Task: estimate the PET-MAD-S 1.6 (machine-learned potential) result for Pb5C4Ge (space group R3m) (remark: without LO-TO splitting).
Answer: highest-frequency Γ mode without LO–TO splitting 488 cm-1

Task: estimate the PBE result for ZrPb₃ (space group I4/mmm).
Answer: density of states N(E) averaged over approximately EF ± 0.2 eV 0.641 states/eV per atom

Q: What does PBEsol give for Cs₂LiInCl₆ (space group P4/mmm)?
A: The bulk modulus B0 is 21 GPa.

Task: estimate the GFN1-xTB (tight binding) result for W₄Se₇Te (space group P3m1) (+1% biaxial strain in the (0001) plane).
Answer: average volume per atom 19.2 Å³/atom

Task: estimate the PBEsol result for SrCaHf₂O₆ (space group Amm2).
Answer: calculated bandgap energy 3.08 eV

Q: What does r2SCAN give for FeCoMn₂ (space group Fm3̄m)?
A: The density of states N(E) averaged over approximately EF ± 0.2 eV is 1.708 states/eV per atom, the Fermi velocity averaged over the Fermi surface is 2.219 10⁵ m/s, the spin polarization near the Fermi level is -14.53 % and the largest atomic spin magnetic moment is 2.957 Bohr magnetons.

Task: estimate the PBEsol result for CsKCl2 (space group R-3m) (at 2 GPa).
Answer: bulk modulus B0 26 GPa

Q: What does PET-MAD-S 1.6+D3(BJ) (machine-learned potential) give for HfTiBr₈ (space group P2)?
A: The bulk modulus B0 is 13 GPa.

Q: What does PBE give for CdAl₂GeO₆ (space group R3)?
A: The formation enthalpy is -2.12 eV/atom.

Q: What does PET-MAD-S 1.6 (machine-learned potential) give for MgScS₂I (space group I4̄m2)?
A: The average volume per atom is 26.8 Å³/atom.

Q: What does PBE+U give for LiNiTiO₄ (space group C2/c)?
A: The largest atomic spin magnetic moment is 1.200 Bohr magnetons.

Task: estimate the PBEsol result for Fe2PtPdNi4 (space group Pmmm) (+2% biaxial strain in the (001) plane).
Answer: average volume per atom 12.1 Å³/atom

Task: estimate the r2SCAN result for HfTiV₂Si₄ (space group Pm).
Answer: density of states N(E) averaged over approximately EF ± 0.2 eV 0.572 states/eV per atom

Task: estimate the PBE0@PBE result for HgGaS₂Cl (space group P2/m) (on the lattice of CdGaS2Cl).
Answer: calculated bandgap energy 1.56 eV

Task: estimate the MACE-MPA-0 (machine-learned potential) result for BaSrHf₂O₆ (space group P4/mmm) (at 3 GPa).
Answer: average volume per atom 14.3 Å³/atom

Task: estimate the LAK result for Mg₂CdZnSe₄ (space group P4/mmm) (-2.25% biaxial strain in the (110) plane).
Answer: calculated bandgap energy 0.00 eV